Simulation summary

Crystal & Space group & Case & Theory & Remark & Result \\
\hline
2H-WS₂ & - & S_W defect, at the chemical potential limit most favorable to the defect & r²SCAN+rVV10 with HSE06 band edges & - & defect formation energy at mid-gap 3.39 eV \\
orthorhombic perovskite SrHfO₃ & Pnma, #62 & neutral V_O defect, 4c site (0.48, 0.25, 0.57), under O-rich conditions & DFT-r2SCAN & - & unrelaxed formation energy E_f 7.20 eV; change in net magnetisation 0.0 μ_B \\
rhombohedral ordered Ga₀.₂₅Al₁.₇₅O₃ & R3̄, #148 & (101̄1) facet, terminated by 4 O, with 4 Al beneath & DFT-r2SCAN & - & perpendicular relaxation of the outermost oxygen atoms away from the slab's central plane -0.06 angstrom \\
monoclinic HfO₂ & - & Ba_Hf–V_O & DFT-HSE06 & - & μ_spin(q = 0) 0 μ_B; μ_spin(q = -1) 1 μ_B; μ_spin(q = -2) 0 μ_B; μ_spin(q = -3) 1 μ_B \\
tetragonal BaAgSeF & P4/nmm, #129 & Hᵢ defect, at the chemical potential limit most favorable to the defect & r²SCAN with HSE06 band edges & - & E_form at the VBM (q = +1) 0.84 eV; E_form at the VBM (q = 0) 2.37 eV; E_form at the VBM (q = -1) 3.68 eV \\
hexagonal Dy₃CuGeS₇ & P6₃, #173 & (101̄0) facet, terminated by half a plane of Cu, with 2 S beneath & DFT-r2SCAN & - & surface energy γ 0.7 J/m² \\
antiperovskite MgCo3C & Pm-3m & (110) surface, ending in half a plane of Co over MgCoC & DFT-r2SCAN & - & μ_loc (topmost Co atoms) 1.73 μ_B \\
monoclinic Sn₂Te₅ & C2/m, #12 & (100) facet, SnTe-terminated, with Te beneath, from the bulk band edges & r²SCAN+rVV10 & - & CBM depth below vacuum 4.3 eV \\
rutile GeO₂ & P4₂/mnm, #136 & Hᵢ defect, at the chemical potential limit most favorable to the defect & r²SCAN with HSE06 band edges & - & defect formation energy at mid-gap 0.46 eV \\
ordered crystalline InGaZnO₄ & - & neutral V_O defect (on the site with bonds of Zn 1.98, In 2.15, In 2.17, In 2.17 Å), q = 0 & DFT-HSE06 & this method missed its lab check & E_f (μ = 1/2 E(O₂), free molecule) 4.17 eV \\
orthorhombic Cu₃NbSe₂S₂ & Cmm2, #35 & Mg_Cu defect, 4c site (0.25, 0.25, 0.48), most favorable growth conditions for this defect & r²SCAN with HSE06 band edges & further charges may be stable & E_form at the VBM (q = +1) 0.54 eV; E_form at the VBM (q = 0) 2.15 eV; E_form at the VBM (q = -1) 4.83 eV \\
monoclinic Cu₃Ga₂(SeO₃)₆ & P2₁/c, #14 & (001) facet, terminated by O (out of SeO), with half a plane of O, Se (out of SeO) and 2 O beneath & DFT-r2SCAN & - & perpendicular relaxation of the outermost oxygen atoms away from the slab's central plane 0.92 angstrom \\
Ba3Sn2O7 & I4/mmm & Ba vacancy, site 4e at 0 0 0.19, in the growth that favours it most & r²SCAN with HSE06 band edges & further charges may be stable & defect formation energy at mid-gap 2.70 eV \\
tetragonal Ag₂BeSnSe₄ & I4̄, #82 & Li_Be defect, at the chemical potential limit most favorable to the defect & r²SCAN+rVV10 with HSE06 band edges & - & E_form at the VBM (q = 0) 0.96 eV; E_form at the VBM (q = -1) 1.02 eV \\
orthorhombic Ba₃Al₂P₄ & Pnma, #62 & (001) facet, P-terminated, with 2 Al beneath & r²SCAN+rVV10 & - & surface energy γ 0.9 J/m² \\
tetragonal CuZn₂AlTe₄ & I4̄2m, #121 & Si_Al defect, at the chemical potential limit most favorable to the defect & r²SCAN+rVV10 with HSE06 band edges & - & defect formation energy at mid-gap 1.04 eV \\